Simulation summary

Q: What does r²SCAN give for triclinic Ga2InAg4 [P1]?
A: The dNN(Ag–Ga) is 2.63 Å, the dNN(In–Ga) is 2.79 Å and the dNN(Ag–In) is 2.83 Å.

Task: estimate the r²SCAN+rVV10 result for orthorhombic GaKCs2As2 [Ibam].
Answer: dNN(Ga–As) 2.56 Å, dNN(K–As) 3.26 Å and dNN(Cs–As) 3.50 Å

Task: estimate the r²SCAN result for trigonal SnFe8Nb3 [P3m1].
Answer: shortest Fe–Fe distance 2.42 Å, dNN(Nb–Fe) 2.79 Å and dNN(Fe–Sn) 2.88 Å

Q: What does r²SCAN+rVV10 give for rhombohedral Y2CaP [R-3m]?
A: The dNN(Y–P) is 2.75 Å and the shortest Ca–Ca distance is 3.91 Å.

Task: estimate the r²SCAN+rVV10 result for tetragonal Mg2K2RbCl7 [I4/mmm].
Answer: dNN(Mg–Cl) 2.45 Å, dNN(K–Cl) 3.06 Å and dNN(Rb–Cl) 3.49 Å

Q: What does r²SCAN give for cubic In12PtSc4 [Im-3m]?
A: The dNN(Pt–In) is 2.62 Å, the shortest In–In distance is 3.03 Å and the dNN(Sc–In) is 3.25 Å.

Task: estimate the r²SCAN+U result for KUGeO5 [C2/c].
Answer: dNN(Ge–O) 1.76 Å, dNN(U–O) 2.09 Å and dNN(K–O) 2.59 Å

Task: estimate the r²SCAN+rVV10 result for BiF5 [C2/c].
Answer: dNN(Bi–F) 1.96 Å

Task: estimate the r²SCAN result for hexagonal ZnSc3O [P6_3/m].
Answer: dNN(Sc–O) 2.21 Å and dNN(Sc–Zn) 2.84 Å

Task: estimate the r²SCAN+rVV10 result for In7Se10 [R32].
Answer: dNN(In–Se) 2.53 Å

Q: What does r²SCAN give for hexagonal Pt3La5 [P6_3/mcm]?
A: The dNN(La–Pt) is 2.94 Å.

Task: estimate the r²SCAN result for cubic SnPu3H [Pm-3m].
Answer: dNN(Pu–H) 2.42 Å and dNN(Pu–Sn) 3.42 Å

Task: estimate the r²SCAN result for triclinic SrAl2Se4O12 [P-1].
Answer: dNN(Se–O) 1.69 Å, dNN(Al–O) 1.87 Å and dNN(Sr–O) 2.56 Å

Task: estimate the r²SCAN+U+rVV10 result for CsTlCo2Br8 [P-1].
Answer: dNN(Co–Br) 2.32 Å, dNN(Tl–Br) 3.24 Å and dNN(Cs–Br) 3.69 Å

Q: What does r²SCAN+rVV10 give for Cs3SnGe2Cl9 [P-3m1]?
A: The dNN(Ge–Cl) is 2.61 Å, the dNN(Sn–Cl) is 2.75 Å and the dNN(Cs–Cl) is 3.73 Å.

Task: estimate the r²SCAN result for monoclinic BiZnMg3 [P2_1/m].
Answer: shortest Zn–Zn distance 2.54 Å, dNN(Mg–Zn) 2.64 Å and dNN(Mg–Bi) 2.98 Å

Task: estimate the r²SCAN result for Ra2RhNbO6 [Fm-3m].
Answer: dNN(Nb–O) 2.01 Å, dNN(Rh–O) 2.09 Å and dNN(Ra–O) 2.90 Å

Task: estimate the r²SCAN+U result for Cs4Fe2O5 [C2/c].
Answer: dNN(Fe–O) 1.83 Å and dNN(Cs–O) 2.88 Å

Task: estimate the r²SCAN+rVV10 result for trigonal MoWTe2Se2 [P3m1].
Answer: dNN(Mo–Se) 2.55 Å, dNN(W–Se) 2.56 Å, dNN(Mo–Te) 2.70 Å and dNN(W–Te) 2.70 Å

Q: What does r²SCAN give for monoclinic Sc6P2S3 [C2/m]?
A: The dNN(Sc–S) is 2.55 Å and the dNN(Sc–P) is 2.57 Å.

Q: What does r²SCAN give for Ba2AcSbO6 [R-3]?
A: The dNN(Sb–O) is 2.00 Å, the dNN(Ac–O) is 2.45 Å and the dNN(Ba–O) is 2.74 Å.

Task: estimate the r²SCAN result for orthorhombic V3TiB4 [Pmm2].
Answer: shortest B–B distance 1.78 Å, dNN(V–B) 2.24 Å and dNN(Ti–B) 2.28 Å

Q: What does r²SCAN give for orthorhombic GaV3N [Cmcm]?
A: The dNN(V–N) is 1.99 Å and the dNN(V–Ga) is 2.56 Å.

Q: What does r²SCAN+rVV10 give for orthorhombic SrBa2As4 [Fdd2]?
A: The shortest As–As distance is 2.47 Å, the dNN(Sr–As) is 3.14 Å and the dNN(Ba–As) is 3.32 Å.

Q: What does r²SCAN give for CaMgPd [P-62m]?
A: The dNN(Mg–Pd) is 2.79 Å and the dNN(Ca–Pd) is 3.05 Å.

Task: estimate the r²SCAN result for tetragonal Nb4LaNaO12 [I4/mmm].
Answer: dNN(Nb–O) 1.91 Å, dNN(La–O) 2.65 Å and dNN(Na–O) 2.71 Å

Task: estimate the r²SCAN result for orthorhombic Rh2SrO4 [Pmmn].
Answer: dNN(Rh–O) 2.04 Å and dNN(Sr–O) 2.43 Å

Task: estimate the r²SCAN+U result for monoclinic TiNiLi4O6 [C2].
Answer: dNN(Ni–O) 1.88 Å, dNN(Ti–O) 1.95 Å and dNN(Li–O) 1.99 Å

Q: What does r²SCAN give for orthorhombic GaRhGe2 [Cmcm]?
A: The dNN(Rh–Ga) is 2.51 Å and the shortest Ge–Ge distance is 2.52 Å.

Q: What does r²SCAN give for hexagonal NiEuGeH2 [P6_3/mmc]?
A: The dNN(Ni–H) is 1.55 Å, the dNN(Ni–Ge) is 2.38 Å and the dNN(Eu–H) is 2.46 Å.

Task: estimate the r²SCAN+rVV10 result for orthorhombic ZrSc4Sb5 [Immm].
Answer: dNN(Sc–Sb) 2.92 Å and dNN(Zr–Sb) 2.92 Å

Task: estimate the r²SCAN+rVV10 result for Ba2AgNpSe5 [Cmc21].
Answer: dNN(Ag–Se) 2.56 Å, dNN(Np–Se) 2.69 Å and dNN(Ba–Se) 3.15 Å